* amorphous Ga-Zn oxide (Ga:Zn = 1:2), O atom (bonded to 4 Zn at 1.91 to 2.03 Å), defect-free, quenched sample 7: r²SCAN (remark: such values missed their lab check; a learned potential made the glass) C_Q (e²qQ/h) of ¹⁷O -2.35 MHz, EFG tensor asymmetry 0.68
* amorphous oxide with a metal composition of In:Ga:Zn = 2:3:1, O atom (bonded to 3 Ga; 2.46 Å from the defect) at an O vacancy holding two H (charge 0; as two H on metals; the missing O was bonded to 1 In and 2 Ga; nearest metals In at 1.9 Å, Ga at 2.0 Å, Ga at 2.5 Å, Ga at 3.2 Å and Ga at 3.6 Å): HSE06 on r2SCAN geometries (remark: such values missed their lab check; a learned potential made the glass; includes a lasting rearrangement of the glass) C_Q (e²qQ/h) of ¹⁷O 5.11 MHz
* amorphous In-Ga-Zn oxide (In:Ga:Zn = 1:4:1), O atom (bonded to 2 In and 1 Ga; 3.06 Å from the defect) at interstitial H (charge -1; as H on metal; nearest metals Zn at 1.7 Å, In at 1.8 Å, Ga at 2.8 Å, Ga at 2.9 Å and Ga at 3.4 Å): LAK on r2SCAN geometries (remark: such values missed their lab check; a learned potential made the glass; usually not the lowest form at this charge) C_Q (e²qQ/h) of ¹⁷O 5.52 MHz
* amorphous Ga-Zn-O with Ga:Zn = 2:1, O atom (bonded to 1 Ga and 2 Zn; 3.48 Å from the defect) (the higher in coupling of 2 such) at interstitial H (charge -1; as a hydroxyl; nearest metals Zn at 2.3 Å, Ga at 2.4 Å, Ga at 2.5 Å, Ga at 2.7 Å and Ga at 2.8 Å): LAK on r2SCAN geometries (remark: such values missed their lab check; a learned potential made the glass; metals trap two of the electrons; includes a lasting rearrangement of the glass) C_Q (e²qQ/h) of ¹⁷O 5.22 MHz
* amorphous oxide with a metal composition of In:Ga:Zn = 2:1:2, O atom (bonded to 1 In and 2 Ga; 2.78 Å from the defect) at an O vacancy holding one H (charge +1; as H on metal; the missing O was bonded to 2 Ga and 1 Zn; nearest metals Ga at 1.7 Å, Zn at 2.1 Å, Ga at 2.8 Å, Zn at 2.9 Å and In at 3.4 Å): r²SCAN (remark: such values missed their lab check; a learned potential made the glass; includes a lasting rearrangement of the glass) C_Q (e²qQ/h) of ¹⁷O 5.86 MHz, EFG tensor asymmetry 0.38
* amorphous In-Zn-O with In:Zn = 1:5, O atom (bonded to 4 Zn; 2.69 Å from the defect) at an O vacancy (charge +2; the missing O was bonded to 4 Zn; nearest metals Zn at 1.9 Å, Zn at 2.0 Å, Zn at 2.1 Å, Zn at 2.9 Å and Zn at 3.3 Å): HSE06 on r2SCAN geometries (remark: such values missed their lab check; a learned potential made the glass) C_Q (e²qQ/h) of ¹⁷O -1.85 MHz
* amorphous Ga-Zn-O with Ga:Zn = 1:1, O atom (bonded to 3 Ga; 2.66 Å from the defect) at an O vacancy (charge 0; the missing O was bonded to 2 Ga and 1 Zn; nearest metals Ga at 1.7 Å, Zn at 1.9 Å, Ga at 2.9 Å, Ga at 3.0 Å and Ga at 3.6 Å): HSE06 on r2SCAN geometries (remark: such values missed their lab check; a learned potential made the glass; includes a lasting rearrangement of the glass) C_Q (e²qQ/h) of ¹⁷O 5.00 MHz
* amorphous In-Zn-O with In:Zn = 1:2, O atom (bonded to 1 In and 3 Zn; 3.19 Å from the defect) at an O vacancy holding one H (charge +1; as H on metal; the missing O was bonded to 5 Zn; nearest metals Zn at 1.9 Å, Zn at 2.0 Å, Zn at 2.1 Å, Zn at 2.4 Å and Zn at 2.5 Å): LAK on r2SCAN geometries (remark: such values missed their lab check; a learned potential made the glass) C_Q (e²qQ/h) of ¹⁷O 1.33 MHz
* amorphous In-Ga oxide (In:Ga = 1:2), O atom (bonded to 2 In and 1 Ga; 2.95 Å from the defect) at an O vacancy (charge 0; the missing O was bonded to 1 In and 2 Ga; nearest metals Ga at 1.5 Å, In at 1.5 Å, Ga at 2.5 Å, Ga at 3.3 Å and In at 3.4 Å): HSE06 on r2SCAN geometries (remark: such values missed their lab check; a learned potential made the glass) C_Q (e²qQ/h) of ¹⁷O 5.64 MHz
* amorphous oxide with a metal composition of In:Ga:Zn = 1:2:1, O atom (bonded to 3 In and 1 Ga; 3.44 Å from the defect) at an O vacancy (charge 0; the missing O was bonded to 1 In and 2 Zn; nearest metals Zn at 1.6 Å, In at 1.6 Å, Zn at 1.9 Å, Ga at 3.4 Å and Ga at 3.6 Å): HSE06 on r2SCAN geometries (remark: such values missed their lab check; a learned potential made the glass) C_Q (e²qQ/h) of ¹⁷O 2.16 MHz
* InGaZnO4 (amorphous), O atom (bonded to 1 Ga and 2 Zn; 3.58 Å from the defect) at interstitial H (charge -1; as H on metal; nearest metals Ga at 1.7 Å, Zn at 1.7 Å, Zn at 2.7 Å, Ga at 3.3 Å and Ga at 3.3 Å): LAK on r2SCAN geometries (remark: such values missed their lab check; a learned potential made the glass; usually not the lowest form at this charge; includes a lasting rearrangement of the glass) C_Q (e²qQ/h) of ¹⁷O 5.10 MHz
* amorphous oxide with a metal composition of In:Ga:Zn = 4:1:1, O atom (neighbours Zn at 1.97 Å (which has 4 O), In at 2.10 Å (5 O), In at 2.10 Å (5 O), In at 2.38 Å (4 O); 2.32 Å from the defect) at an O vacancy holding two H (charge 0; as two H on metals; the missing O was bonded to 3 In; nearest metals In at 2.1 Å, In at 2.2 Å, In at 2.2 Å, In at 3.0 Å and In at 3.4 Å): LAK on r2SCAN geometries (remark: such values missed their lab check; a learned potential made the glass) C_Q (e²qQ/h) of ¹⁷O 3.04 MHz, EFG tensor asymmetry 0.59
* amorphous In-Ga-O with In:Ga = 1:5, O atom (neighbours Ga at 1.84 Å (which has 4 O), Ga at 1.86 Å (5 O), Ga at 1.93 Å (4 O); 2.46 Å from the defect) at an O vacancy with two H 3.9 and 4.1 Å away (charge 0; as two H on metals; the missing O was bonded to 3 Ga; the metals nearest to the vacant site are Ga at 2.1 Å, Ga at 2.1 Å, Ga at 2.8 Å, Ga at 2.9 Å and Ga at 2.9 Å): r²SCAN (remark: such values missed their lab check; a learned potential made the glass; includes a lasting rearrangement of the glass) C_Q (e²qQ/h) of ¹⁷O 5.01 MHz, EFG tensor asymmetry 0.33
* amorphous In-Ga-O with In:Ga = 1:1, O atom (bonded to 4 In at 2.12 to 2.21 Å), quenched structure 5, no defects: r²SCAN (remark: such values missed their lab check; a learned potential made the glass) C_Q (e²qQ/h) of ¹⁷O 1.52 MHz, EFG tensor asymmetry 0.74
* amorphous In-Zn oxide (In:Zn = 5:1), O atom (bonded to 3 In; 3.43 Å from the defect) at an O vacancy holding one H (charge +1; as H on metal; the missing O was bonded to 3 In; nearest metals In at 2.1 Å, In at 2.3 Å, In at 2.4 Å, Zn at 3.1 Å and In at 3.8 Å): r²SCAN (remark: such values missed their lab check; a learned potential made the glass) C_Q (e²qQ/h) of ¹⁷O 4.29 MHz, EFG tensor asymmetry 0.43
* amorphous In-Zn-O with In:Zn = 2:1, O atom (bonded to 3 In; 3.57 Å from the defect) at an O vacancy holding two H (charge +2; as one H on metal and a hydroxyl; the missing O was bonded to 3 In and 1 Zn; nearest metals In at 2.1 Å, In at 2.1 Å, In at 2.6 Å, Zn at 2.9 Å and In at 3.2 Å): r²SCAN (remark: such values missed their lab check; a learned potential made the glass) C_Q (e²qQ/h) of ¹⁷O 4.13 MHz, EFG tensor asymmetry 0.25
* amorphous In-Ga-O with In:Ga = 2:1, O atom (bonded to 3 In and 1 Ga; to 2 In and 1 Ga without the defect; 2.93 Å from the defect) at an O vacancy with one H 2.6 Å away (charge -1; as H on metal; the missing O was bonded to 3 In and 1 Ga; the metals nearest to the vacant site are In at 1.7 Å, Ga at 2.2 Å, In at 2.2 Å, Ga at 2.5 Å and Ga at 3.5 Å): HSE06 on r2SCAN geometries (remark: such values missed their lab check; a learned potential made the glass; metals trap two of the electrons, and in HSE06 such forms are almost never as stable as charge +1) C_Q (e²qQ/h) of ¹⁷O 4.14 MHz
* amorphous In-Zn oxide (In:Zn = 1:3), O atom (bonded to 5 Zn; to 4 Zn without the defect; 3.86 Å from the defect) at an O vacancy (charge +2; the missing O was bonded to 1 In and 3 Zn; nearest metals Zn at 2.1 Å, Zn at 2.1 Å, In at 2.5 Å, Zn at 2.8 Å and In at 3.3 Å): r²SCAN (remark: such values missed their lab check; a learned potential made the glass) C_Q (e²qQ/h) of ¹⁷O 2.54 MHz, EFG tensor asymmetry 0.76
* amorphous In-Ga-Zn oxide (In:Ga:Zn = 3:2:1), O atom (bonded to 2 In, 1 Ga and 1 Zn; to 1 In, 1 Ga and 1 Zn without the defect; 3.86 Å from the defect) at an O vacancy (charge +2; the missing O was bonded to 1 In, 1 Ga and 1 Zn; nearest metals In at 2.2 Å, Ga at 2.5 Å, Zn at 2.7 Å, Zn at 2.7 Å and In at 3.5 Å): HSE06 on r2SCAN geometries (remark: such values missed their lab check; a learned potential made the glass) C_Q (e²qQ/h) of ¹⁷O -3.94 MHz
* amorphous oxide with a metal composition of In:Ga:Zn = 2:1:3, O atom (bonded to 2 In and 1 Ga; 2.68 Å from the defect) at interstitial H (charge -1; as a hydroxyl; nearest metals Zn at 2.5 Å, Zn at 2.5 Å, In at 2.7 Å, Ga at 2.7 Å and Zn at 3.2 Å): LAK on r2SCAN geometries (remark: such values missed their lab check; a learned potential made the glass; it may ionize in a larger cell; metals trap two of the electrons, and in HSE06 such forms are almost never as stable as charge +1) C_Q (e²qQ/h) of ¹⁷O 4.32 MHz
* In2O3 (amorphous), O atom (bonded to 4 In at 2.10 to 2.20 Å), quenched structure 6, no defects: r²SCAN (remark: such values missed their lab check; a learned potential made the glass) C_Q (e²qQ/h) of ¹⁷O -1.48 MHz, EFG tensor asymmetry 0.26
* amorphous Ga-Zn-O with Ga:Zn = 1:5, O atom (bonded to 1 Ga and 3 Zn at 1.89 to 2.10 Å), quenched structure 7, no defects: HSE06 on r2SCAN geometries (remark: such values missed their lab check; a learned potential made the glass) C_Q (e²qQ/h) of ¹⁷O -1.73 MHz
* amorphous oxide with a metal composition of In:Ga:Zn = 5:1:3, O atom (bonded to 1 In and 3 Zn at 2.01 to 2.10 Å), quenched structure 6, no defects: r²SCAN (remark: such values missed their lab check; a learned potential made the glass) C_Q (e²qQ/h) of ¹⁷O 3.79 MHz, EFG tensor asymmetry 0.65
* amorphous Ga-Zn-O with Ga:Zn = 5:1, O atom (bonded to 3 Ga at 1.83 to 1.92 Å) (the 2nd highest in coupling of 3 such), quenched structure 6, no defects: HSE06 on r2SCAN geometries (remark: such values missed their lab check; a learned potential made the glass) C_Q (e²qQ/h) of ¹⁷O 5.59 MHz